## Cl-covered Si(001)-2×1, neutral Pb atom on Si's site, 2.36 nm² surface cell
ωB97M-V//r2SCAN+rVV10 results
remark: r2SCAN+rVV10 missed its lab check
energy change on moving the atom from the ninth layer to the top layer: 0.12 eV
E_seg(9→2), negative = favourable: -0.18 eV
energy of the atom in the third layer between the dimer rows relative to the ninth layer: -0.27 eV
segregation energy from the ninth to the third atomic layer (under a dimer row), negative if favourable: 0.05 eV
segregation energy from the ninth to the fourth atomic layer (between the dimer rows), negative if favourable: -0.23 eV
ΔE(9→4) under a dimer row, negative when favorable: 0.16 eV

## strained Si(001)-2x1:H (+3.0% in-plane, negative for compression), neutral As atom on Si's site, 2.51 nm² surface cell
HSE06-D3(BJ)//r2SCAN+rVV10 results
remark: r2SCAN+rVV10 missed its lab check; its electronic state is in doubt
energy change on moving the atom from the ninth layer to the top layer: 0.25 eV
E_seg(9→2), negative = favourable: -0.04 eV
energy of the atom in the third layer between the dimer rows relative to the ninth layer: 0.16 eV
segregation energy from the ninth to the third atomic layer (under a dimer row), negative if favourable: -0.12 eV
segregation energy from the ninth to the fourth atomic layer (between the dimer rows), negative if favourable: 0.08 eV
ΔE(9→4) under a dimer row, negative when favorable: -0.06 eV

## 2×1 reconstruction of the clean Si(001) surface, neutral Bi atom on Si's site, 2.36 nm² surface cell
rev-vdW-DF2//r2SCAN+rVV10 results
remark: r2SCAN+rVV10 missed its lab check
energy change on moving the atom from the ninth layer to the top layer: -2.12 eV
E_seg(9→2), negative = favourable: -0.66 eV
energy of the atom in the third layer between the dimer rows relative to the ninth layer: -0.47 eV
segregation energy from the ninth to the third atomic layer (under a dimer row), negative if favourable: -0.22 eV
segregation energy from the ninth to the fourth atomic layer (between the dimer rows), negative if favourable: -0.41 eV
ΔE(9→4) under a dimer row, negative when favorable: -0.23 eV

## strained Si(001)-2x1:H (−1.5% in-plane, negative for compression), neutral C atom on Si's site, 2.29 nm² surface cell
ωB97M-V//r2SCAN+rVV10 results
remark: r2SCAN+rVV10 missed its lab check
energy change on moving the atom from the ninth layer to the top layer: -0.79 eV
E_seg(9→2), negative = favourable: -0.52 eV
energy of the atom in the third layer between the dimer rows relative to the ninth layer: 0.40 eV
segregation energy from the ninth to the third atomic layer (under a dimer row), negative if favourable: -0.60 eV
segregation energy from the ninth to the fourth atomic layer (between the dimer rows), negative if favourable: 0.28 eV
ΔE(9→4) under a dimer row, negative when favorable: -0.46 eV

## H-covered Ge(001)-2×1, neutral Si atom on Ge's site, 1.28 nm² surface cell
RPBE//r2SCAN+rVV10 results
remark: r2SCAN+rVV10 missed its lab check
energy change on moving the atom from the ninth layer to the top layer: -0.13 eV
E_seg(9→2), negative = favourable: -0.01 eV
energy of the atom in the third layer between the dimer rows relative to the ninth layer: 0.04 eV
segregation energy from the ninth to the third atomic layer (under a dimer row), negative if favourable: -0.04 eV
segregation energy from the ninth to the fourth atomic layer (between the dimer rows), negative if favourable: 0.04 eV
ΔE(9→4) under a dimer row, negative when favorable: -0.05 eV

## Cl-covered Ge(001)-2×1, neutral C atom on Ge's site, 1.28 nm² surface cell
RPBE//r2SCAN+rVV10 results
remark: r2SCAN+rVV10 missed its lab check
energy change on moving the atom from the ninth layer to the top layer: 0.14 eV
E_seg(9→2), negative = favourable: -0.42 eV
energy of the atom in the third layer between the dimer rows relative to the ninth layer: 0.31 eV
segregation energy from the ninth to the third atomic layer (under a dimer row), negative if favourable: -0.34 eV
segregation energy from the ninth to the fourth atomic layer (between the dimer rows), negative if favourable: 0.23 eV
ΔE(9→4) under a dimer row, negative when favorable: -0.29 eV

## adsorbate-free 2×1-reconstructed Si(001) surface in a 4-dimer simulation cell, neutral Sb atom on Si's site, 1.18 nm² surface cell
RPBE//r2SCAN+rVV10 results
remark: r2SCAN+rVV10 missed its lab check
energy change on moving the atom from the ninth layer to the top layer: -1.63 eV
E_seg(9→2), negative = favourable: -0.61 eV
energy of the atom in the third layer between the dimer rows relative to the ninth layer: -0.50 eV
segregation energy from the ninth to the third atomic layer (under a dimer row), negative if favourable: -0.30 eV
segregation energy from the ninth to the fourth atomic layer (between the dimer rows), negative if favourable: -0.45 eV
ΔE(9→4) under a dimer row, negative when favorable: -0.37 eV

## Cl-covered Ge(001)-2×1, neutral In atom on Ge's site, 1.28 nm² surface cell
r2SCAN+rVV10 results
remark: this method missed its lab check
energy change on moving the atom from the ninth layer to the top layer: -0.57 eV
E_seg(9→2), negative = favourable: -0.07 eV
energy of the atom in the third layer between the dimer rows relative to the ninth layer: -0.32 eV
segregation energy from the ninth to the third atomic layer (under a dimer row), negative if favourable: 0.19 eV
segregation energy from the ninth to the fourth atomic layer (between the dimer rows), negative if favourable: -0.18 eV
ΔE(9→4) under a dimer row, negative when favorable: 0.18 eV

## H-covered Ge(001)-2×1, neutral Sn atom on Ge's site, 1.28 nm² surface cell
RPBE//r2SCAN+rVV10 results
remark: r2SCAN+rVV10 missed its lab check
energy change on moving the atom from the ninth layer to the top layer: -0.10 eV
E_seg(9→2), negative = favourable: -0.08 eV
energy of the atom in the third layer between the dimer rows relative to the ninth layer: -0.18 eV
segregation energy from the ninth to the third atomic layer (under a dimer row), negative if favourable: 0.08 eV
segregation energy from the ninth to the fourth atomic layer (between the dimer rows), negative if favourable: -0.12 eV
ΔE(9→4) under a dimer row, negative when favorable: 0.10 eV

## H-covered Si(001)-2×1, neutral P atom on Si's site, 2.36 nm² cell
HSE06-D3(BJ)//r2SCAN+rVV10 results
remark: r2SCAN+rVV10 missed its lab check; its electronic state is in doubt
energy change on moving the atom from the ninth layer to the top layer: 0.05 eV
E_seg(9→2), negative = favourable: -0.06 eV
energy of the atom in the third layer between the dimer rows relative to the ninth layer: 0.25 eV
segregation energy from the ninth to the third atomic layer (under a dimer row), negative if favourable: -0.23 eV
segregation energy from the ninth to the fourth atomic layer (between the dimer rows), negative if favourable: 0.18 eV
ΔE(9→4) under a dimer row, negative when favorable: -0.10 eV

## adsorbate-free 2×1-reconstructed Si(001) surface in a 4-dimer simulation cell, neutral Ga atom on Si's site, 1.18 nm² surface cell
r2SCAN+rVV10 results
remark: this method missed its lab check; may include the trapping of the dopant's carrier
energy change on moving the atom from the ninth layer to the top layer: -1.14 eV
E_seg(9→2), negative = favourable: -0.50 eV
energy of the atom in the third layer between the dimer rows relative to the ninth layer: -0.36 eV
segregation energy from the ninth to the third atomic layer (under a dimer row), negative if favourable: -0.55 eV
segregation energy from the ninth to the fourth atomic layer (between the dimer rows), negative if favourable: -0.18 eV
ΔE(9→4) under a dimer row, negative when favorable: -0.23 eV

## bare GaAs(001)c(4×4)α slab, neutral In atom on Ga's site, 1.28 nm² surface cell
HSE06-D3(BJ)//r2SCAN+rVV10 results
remark: r2SCAN+rVV10 missed its lab check
energy change on moving the atom from the ninth layer to the top layer: -0.17 eV
segregation energy from the ninth atomic layer to the third atomic layer (negative if favourable): -0.17 eV
segregation energy from the ninth atomic layer to the fifth atomic layer (negative if favourable): -0.01 eV
segregation energy from the ninth atomic layer to the seventh atomic layer (negative if favourable): -0.03 eV

## 2×1 reconstruction of the clean Si(001) surface, neutral Al atom on Si's site, 2.36 nm² surface cell
rev-vdW-DF2//r2SCAN+rVV10 results
remark: r2SCAN+rVV10 missed its lab check; may include the trapping of the dopant's carrier
energy change on moving the atom from the ninth layer to the top layer: -1.07 eV
E_seg(9→2), negative = favourable: -0.59 eV
energy of the atom in the third layer between the dimer rows relative to the ninth layer: -0.39 eV
segregation energy from the ninth to the fourth atomic layer (between the dimer rows), negative if favourable: -0.22 eV
layer-9-to-layer-6 segregation energy, negative values favour segregation: -0.02 eV

## H-covered diamond(001)-2×1, neutral N atom on C's site, 1.01 nm² surface cell
r2SCAN+rVV10 results
remark: this method missed its lab check; a carrier lies partly on the slab's underside; its electronic state is in doubt
energy change on moving the atom from the ninth layer to the top layer: -0.48 eV
ΔE(9→4) under a dimer row, negative when favorable: -0.02 eV

## clean Si(001)-(2×1) under −1.5% biaxial strain, neutral Sn atom on Si's site, 2.29 nm² surface cell
r2SCAN+rVV10 results
remark: this method missed its lab check
energy change on moving the atom from the ninth layer to the top layer: -1.07 eV
E_seg(9→2), negative = favourable: -0.31 eV
energy of the atom in the third layer between the dimer rows relative to the ninth layer: -0.33 eV
segregation energy from the ninth to the third atomic layer (under a dimer row), negative if favourable: -0.18 eV
segregation energy from the ninth to the fourth atomic layer (between the dimer rows), negative if favourable: -0.25 eV
ΔE(9→4) under a dimer row, negative when favorable: 0.11 eV

## 2×1 reconstruction of the clean Ge(001) surface, neutral Ga atom on Ge's site, 1.28 nm² surface cell
HSE06-D3(BJ)//r2SCAN+rVV10 results
remark: r2SCAN+rVV10 missed its lab check; may include the trapping of the dopant's carrier
energy change on moving the atom from the ninth layer to the top layer: -0.36 eV
E_seg(9→2), negative = favourable: -0.05 eV
energy of the atom in the third layer between the dimer rows relative to the ninth layer: -0.13 eV
segregation energy from the ninth to the third atomic layer (under a dimer row), negative if favourable: -0.01 eV
segregation energy from the ninth to the fourth atomic layer (between the dimer rows), negative if favourable: -0.07 eV
ΔE(9→4) under a dimer row, negative when favorable: 0.03 eV